First-principles data

LDA gives polar orthorhombic (space group No. 29) HfO2 with Si on 6.25% of cation sites, the dopants arranged to fill adjacent cation planes normal to c in turn (stress-free, Hf30Si2O64 cell) a mean static permittivity (at fixed strain) of 21.8, a static permittivity along the long axis a (at fixed strain) of 18.3, a static permittivity along b (at fixed strain) of 23.5 and a static permittivity along the polar axis c (at fixed strain) of 23.5.
r²SCAN+rVV10 gives polar orthorhombic (Pca21) HfO2 with Y on 6.25% of the cation sites and compensating vacancies on 1.56% of the O sites ((111) film at -1% biaxial strain, one quasi-random Hf30Y2O63 cell) (remark: not checked against measurements) a mean static permittivity (at fixed strain) of 20.4, a static permittivity normal to the film (at fixed strain) of 20.8, a mean optical permittivity of 4.67, a static permittivity along the long axis a (at fixed strain) of 18.1, a static permittivity along b (at fixed strain) of 21.6 and a static permittivity along the polar axis c (at fixed strain) of 21.4.
r2SCAN gives tetragonal (P42/nmc) Hf0.5Zr0.5O2 with Nd on 18.8% of the cation sites and compensating vacancies on 4.69% of the O sites (stress-free, one quasi-random Hf13Zr13Nd6O61 cell) (remark: the same calculation in r2SCAN+rVV10 missed its lab check; the tetragonal cell is distorted, and is tetragonal only on average; the cell is held, and may deform if free; nearer to cubic than to tetragonal) a mean static permittivity (at fixed strain) of 30.7, a lowest principal static permittivity (at fixed strain) of 27.4, a middle principal static permittivity (at fixed strain) of 31.0 and a highest principal static permittivity (at fixed strain) of 33.6.
r2SCAN predicts that monoclinic (P21/c) ZrO2 with Ti on 12.5% of the cation sites (clamped to the polar phase's (001) plane at +2% biaxial strain, in its own lowest orientation, one quasi-random Zr28Ti4O64 cell) (remark: not checked against measurements) has a mean static permittivity (at fixed strain) of 22.9, a static permittivity normal to the film (at fixed strain, with its long axis in the film's plane and its twofold axis in the film's plane) of 26.9, a mean optical permittivity of 5.04, a lowest principal static permittivity (at fixed strain) of 17.8, a middle principal static permittivity (at fixed strain) of 23.8 and a highest principal static permittivity (at fixed strain) of 27.2.
r2SCAN gives Hf0.5Zr0.5O2, tetragonal, S.G. P42/nmc, cation sites 12.5% Al and 12.5% Ta (stress-free, one quasi-random Hf12Zr12Al4Ta4O64 cell) (remark: the same calculation in r2SCAN+rVV10 missed its lab check; the tetragonal cell is distorted, and is tetragonal only on average) a mean static permittivity (at fixed strain) of 25.1, a lowest principal static permittivity (at fixed strain) of 16.6, a middle principal static permittivity (at fixed strain) of 25.3 and a highest principal static permittivity (at fixed strain) of 33.6.
r2SCAN predicts that polar Pca2₁ HfO2 containing Nd on 18.8% of cation sites together with compensating O-site vacancies on 4.69% of O sites (stress-free, one quasi-random Hf26Nd6O61 cell) (remark: the polar phase is strongly distorted) has a mean static permittivity (at fixed strain) of 23.9, a static permittivity along the long axis a (at fixed strain) of 22.3, a static permittivity along b (at fixed strain) of 24.6 and a static permittivity along the polar axis c (at fixed strain) of 24.8.
LDA predicts that monoclinic (P21/c) HfO2 with Ca on 6.25% of the cation sites and compensating vacancies on 3.12% of the O sites (clamped to the polar phase's (111) plane at +2% biaxial strain, in its own lowest orientation, one quasi-random Hf30Ca2O62 cell) (remark: not checked against measurements) has a mean static permittivity (at fixed strain) of 17.8, a static permittivity normal to the film (at fixed strain, with its long axis at about 55° to the film's normal, its twofold axis at about 55° to the film's normal and the normal within its obtuse angle) of 18.1, a mean optical permittivity of 4.99, a lowest principal static permittivity (at fixed strain) of 15.3, a middle principal static permittivity (at fixed strain) of 18.6 and a highest principal static permittivity (at fixed strain) of 19.7.
PBEsol predicts that polar Pca2₁ ZrO2 containing Sr on 3.12% of cation sites together with compensating O-site vacancies on 1.56% of O sites ((001) film at -2% biaxial strain, one quasi-random Zr31SrO63 cell) (remark: not checked against measurements) has a mean static permittivity (at fixed strain) of 24.8, a static permittivity normal to the film (at fixed strain) of 27.7, a mean optical permittivity of 5.46, a static permittivity along the long axis a (at fixed strain) of 21.3, a static permittivity along b (at fixed strain) of 25.4 and a static permittivity along the polar axis c (at fixed strain) of 27.7.
HSE06 predicts that tetragonal (P42/nmc) HfO2 with Ti on 12.5% of the cation sites (stress-free, one quasi-random Hf28Ti4O64 cell) (remark: the same calculation in r2SCAN+rVV10 missed its lab check; the tetragonal cell is distorted, and is tetragonal only on average; the cell is held, and may deform if free; linear only in small fields) has a mean static permittivity (at fixed strain) of 40.9, a lowest principal static permittivity (at fixed strain) of 19.8, a middle principal static permittivity (at fixed strain) of 40.8 and a highest principal static permittivity (at fixed strain) of 62.0.
LDA predicts that monoclinic ZrO2, space group P21/c, doped with barium (6.25% of cation sites) and containing 3.12% compensating oxygen vacancies (clamped to the polar phase's (001) plane at 0% biaxial strain, in its own lowest orientation, one quasi-random Zr30Ba2O62 cell) (remark: not checked against measurements) has a mean static permittivity (at fixed strain) of 19.9, a static permittivity normal to the film (at fixed strain, with its long axis along the film's normal and its twofold axis in the film's plane) of 16.9, a mean optical permittivity of 5.28, a lowest principal static permittivity (at fixed strain) of 16.5, a middle principal static permittivity (at fixed strain) of 21.4 and a highest principal static permittivity (at fixed strain) of 21.7.
HSE06 gives monoclinic (P21/c) Hf0.5Zr0.5O2 with Y on 12.5% of the cation sites, Ce on 6.25% of the cation sites and compensating vacancies on 3.12% of the O sites (stress-free, one quasi-random Hf13Zr13Y4Ce2O62 cell) (remark: the monoclinic phase is strongly distorted) a mean static permittivity (at fixed strain) of 18.6, a lowest principal static permittivity (at fixed strain) of 17.0, a middle principal static permittivity (at fixed strain) of 18.4 and a highest principal static permittivity (at fixed strain) of 20.4.
PBEsol predicts that polar orthorhombic (Pca21) ZrO2 with Ti on 9.38% of the cation sites (stress-free, one quasi-random Zr29Ti3O64 cell) has a mean static permittivity (at fixed strain) of 31.1, a static permittivity along the long axis a (at fixed strain) of 24.4, a static permittivity along b (at fixed strain) of 33.8 and a static permittivity along the polar axis c (at fixed strain) of 35.1.
r2SCAN predicts that polar orthorhombic (Pca21) HfO2 with Al on 6.25% of the cation sites and F on 3.12% of the anion sites (stress-free, one quasi-random Hf30Al2O62F2 cell) has a mean static permittivity (at fixed strain) of 22.1, a static permittivity along the long axis a (at fixed strain) of 19.2, a static permittivity along b (at fixed strain) of 23.9 and a static permittivity along the polar axis c (at fixed strain) of 23.2.
r²SCAN+rVV10 predicts that HfO2, tetragonal, S.G. P42/nmc, cation sites 6.25% La and 6.25% Nb (clamped to the polar phase's (001) plane at -2% biaxial strain, in its own lowest orientation, one quasi-random Hf28La2Nb2O64 cell) (remark: this method missed its lab check; the tetragonal cell is distorted, and is tetragonal only on average) has a mean static permittivity (at fixed strain) of 32.0, a static permittivity normal to the film (at fixed strain, with its fourfold axis along the film's normal) of 19.1, a lowest principal static permittivity (at fixed strain) of 18.9, a middle principal static permittivity (at fixed strain) of 35.6 and a highest principal static permittivity (at fixed strain) of 41.6.
r²SCAN+rVV10 predicts that the P21/c monoclinic phase of ZrO2 with Ga dopants on 12.5% of cation sites and Ta co-dopants on 12.5% (stress-free, one quasi-random Zr24Ga4Ta4O64 cell) has a mean static permittivity (at fixed strain) of 20.7, a lowest principal static permittivity (at fixed strain) of 17.2, a middle principal static permittivity (at fixed strain) of 21.4 and a highest principal static permittivity (at fixed strain) of 23.5.
LDA predicts that polar orthorhombic (Pca21) ZrO2 ((011) film at -2% biaxial strain) (remark: not checked against measurements) has a mean static permittivity (at fixed strain) of 23.7, a static permittivity normal to the film (at fixed strain) of 25.4, a mean optical permittivity of 5.51, a static permittivity along the long axis a (at fixed strain) of 20.0, a static permittivity along b (at fixed strain) of 25.8 and a static permittivity along the polar axis c (at fixed strain) of 25.4.
LDA gives polar orthorhombic (Pca21) ZrO2 with Ge on 9.38% of the cation sites (stress-free, one quasi-random Zr29Ge3O64 cell) a mean static permittivity (at fixed strain) of 29.2, a static permittivity along the long axis a (at fixed strain) of 20.5, a static permittivity along b (at fixed strain) of 30.5 and a static permittivity along the polar axis c (at fixed strain) of 36.7.
LDA gives Mn-doped tetragonal (P42/nmc) ZrO2 with Mn on 9.38% of cation sites and compensating vacancies on 4.69% of O sites (stress-free, one quasi-random Zr29Mn3O61 cell) (remark: the same calculation in r2SCAN+rVV10 missed its lab check; an electronic state is unsure) a mean static permittivity (at fixed strain) of 40.5, a lowest principal static permittivity (at fixed strain) of 23.8, a middle principal static permittivity (at fixed strain) of 43.0 and a highest principal static permittivity (at fixed strain) of 54.7.
PBEsol gives cation-codoped polar orthorhombic ZrO2 containing Sr (3.12% of cation sites) and Mo (3.12% of cation sites) (stress-free, one quasi-random Zr30SrMoO64 cell) a mean static permittivity (at fixed strain) of 28.5, a static permittivity along the long axis a (at fixed strain) of 24.0, a static permittivity along b (at fixed strain) of 31.0 and a static permittivity along the polar axis c (at fixed strain) of 30.6.
LDA gives polar Pca2₁ Hf0.5Zr0.5O2 containing Al on 6.25% of cation sites together with compensating O-site vacancies on 1.56% of O sites (stress-free, one quasi-random Hf15Zr15Al2O63 cell) a mean static permittivity (at fixed strain) of 25.5, a static permittivity along the long axis a (at fixed strain) of 20.7, a static permittivity along b (at fixed strain) of 25.5 and a static permittivity along the polar axis c (at fixed strain) of 30.2.
HSE06 predicts that 6.25 cat.% Ce-doped tetragonal HfO2 (P42/nmc), dopants filling adjacent cation planes in turn normal to the polar-phase c axis (stress-free, Hf30Ce2O64 cell) (remark: the same calculation in r2SCAN+rVV10 missed its lab check; functionals disagree widely) has a mean static permittivity (at fixed strain) of 81.2, a lowest principal static permittivity (at fixed strain) of 18.4, a middle principal static permittivity (at fixed strain) of 109.6 and a highest principal static permittivity (at fixed strain) of 115.5.
PBEsol gives monoclinic Hf0.5Zr0.5O2, space group P21/c, doped with gallium (12.5% of cation sites) and containing 3.12% compensating oxygen vacancies (clamped to the polar phase's (001) plane at -2% biaxial strain, in its own lowest orientation, one quasi-random Hf14Zr14Ga4O62 cell) (remark: not checked against measurements) a mean static permittivity (at fixed strain) of 18.1, a static permittivity normal to the film (at fixed strain, with its long axis along the film's normal and its twofold axis in the film's plane) of 16.2, a mean optical permittivity of 5.02, a lowest principal static permittivity (at fixed strain) of 15.9, a middle principal static permittivity (at fixed strain) of 18.8 and a highest principal static permittivity (at fixed strain) of 19.7.
r²SCAN+rVV10 predicts that the tetragonal polymorph of ZrO2 (P42/nmc) with cerium replacing 6.25% of the host cations (clamped to the polar phase's (001) plane at 0% biaxial strain, in its own lowest orientation, one quasi-random Zr30Ce2O64 cell) (remark: this method missed its lab check) has a mean static permittivity (at fixed strain) of 51.3, a static permittivity normal to the film (at fixed strain, with its fourfold axis in the film's plane) of 67.3, a lowest principal static permittivity (at fixed strain) of 19.0, a middle principal static permittivity (at fixed strain) of 67.3 and a highest principal static permittivity (at fixed strain) of 67.7.
PBEsol predicts that polar Pca2₁ Hf0.5Zr0.5O2 containing Al on 6.25% of cation sites together with compensating O-site vacancies on 1.56% of O sites ((001) film at +1% biaxial strain, one quasi-random Hf15Zr15Al2O63 cell) (remark: not checked against measurements) has a mean static permittivity (at fixed strain) of 27.1, a static permittivity normal to the film (at fixed strain) of 30.3, a mean optical permittivity of 5.20, a static permittivity along the long axis a (at fixed strain) of 21.8, a static permittivity along b (at fixed strain) of 29.3 and a static permittivity along the polar axis c (at fixed strain) of 30.3.
PBEsol gives Ruddlesden-Popper Ba2TiO4 ((001) film at 0% biaxial strain, space group Fmm2, the ideal Ruddlesden-Popper cell's axes a ≤ b, single domain at 0 K and fixed strain) (remark: the same calculation in r2SCAN+rVV10 missed its lab check; functionals disagree on whether it's polar; the cell is polar, so this may be a frozen ferroelectric's response) a mean static permittivity of 108, a static permittivity normal to the film of 21.0, a static permittivity along a of 152, a static permittivity along b of 152 and a static permittivity along c of 21.0.
r²SCAN+rVV10 predicts that monoclinic (P21/c) Hf0.5Zr0.5O2 with Al on 3.12% of the cation sites, Y on 3.12% of the cation sites and compensating vacancies on 1.56% of the O sites (stress-free, one quasi-random Hf15Zr15AlYO63 cell) has a mean static permittivity (at fixed strain) of 18.4, a lowest principal static permittivity (at fixed strain) of 15.6, a middle principal static permittivity (at fixed strain) of 19.3 and a highest principal static permittivity (at fixed strain) of 20.2.
HSE06 predicts that polar orthorhombic (Pca21) HfO2 with Sn on 6.25% of the cation sites and uncompensated vacancies on 3.12% of the O sites (stress-free, one quasi-random Hf30Sn2O62 cell) (remark: not checked against measurements) has a mean static permittivity (at fixed strain) of 21.9, a mean optical permittivity of 4.58, a static permittivity along the long axis a (at fixed strain) of 19.9, a static permittivity along b (at fixed strain) of 23.1 and a static permittivity along the polar axis c (at fixed strain) of 22.9.